Computed values

La2Pt3As in Fmmm by DFT-r2SCAN => unscreened plasma energy of the conduction electrons 1.93 eV, lowest unscreened intraband plasma energy over electric-field directions 1.83 eV, lowest plasmon excitation energy 12.71 eV, total solar absorptance of an opaque surface 47 %, daylight transmittance of a 10 nm film 28 %, width of the hyperbolic region 0.00 eV
NiRuIr in Imm2 by DFT-r2SCAN => unscreened plasma energy of the conduction electrons 6.02 eV, lowest unscreened intraband plasma energy over electric-field directions 5.42 eV, plasmonic quality factor −ε1/ε2 at 633 nm 0.58, total solar absorptance of an opaque surface 24 %, daylight transmittance of a 10 nm film 8 %, width of the hyperbolic region 0.00 eV
Y2Rh4Ga3Ge in P-4m2 by DFT-r2SCAN => unscreened plasma energy of the conduction electrons 3.90 eV, lowest unscreened intraband plasma energy over electric-field directions 2.88 eV, lowest plasmon excitation energy 13.67 eV, plasmonic quality factor −ε1/ε2 at 633 nm 0.18, total solar absorptance of an opaque surface 39 %, daylight transmittance of a 10 nm film 27 %
Ca2Pd3Ga5 in Ibam by DFT-r2SCAN => unscreened plasma energy of the conduction electrons 3.70 eV, lowest unscreened intraband plasma energy over electric-field directions 3.41 eV, lowest plasmon excitation energy 12.67 eV, plasmonic quality factor −ε1/ε2 at 633 nm 0.77, total solar absorptance of an opaque surface 35 %, daylight transmittance of a 10 nm film 35 %
TiRhPtZn in I-4m2 by DFT-r2SCAN => unscreened plasma energy of the conduction electrons 4.90 eV, lowest unscreened intraband plasma energy over electric-field directions 2.54 eV, lowest plasmon excitation energy 13.05 eV, total solar absorptance of an opaque surface 42 %, daylight transmittance of a 10 nm film 17 %, width of the hyperbolic region 0.39 eV
Y3Mg2Au3Zn in Amm2 by DFT-r2SCAN => unscreened plasma energy of the conduction electrons 3.90 eV, lowest unscreened intraband plasma energy over electric-field directions 3.11 eV, lowest plasmon excitation energy 12.23 eV, plasmonic quality factor −ε1/ε2 at 633 nm 0.20, total solar absorptance of an opaque surface 37 %, daylight transmittance of a 10 nm film 25 %
La8PdZn2 in C2/m by DFT-r2SCAN => unscreened plasma energy of the conduction electrons 2.37 eV, lowest unscreened intraband plasma energy over electric-field directions 2.04 eV, lowest plasmon excitation energy 10.65 eV, plasmonic quality factor −ε1/ε2 at 633 nm 0.51, total solar absorptance of an opaque surface 33 %, daylight transmittance of a 10 nm film 21 %
Zr6GaSn2 in P-62m by DFT-r2SCAN => unscreened plasma energy of the conduction electrons 2.79 eV, lowest unscreened intraband plasma energy over electric-field directions 1.88 eV, lowest plasmon excitation energy 16.25 eV, plasmonic quality factor −ε1/ε2 at 633 nm 0.26, total solar absorptance of an opaque surface 47 %, daylight transmittance of a 10 nm film 35 %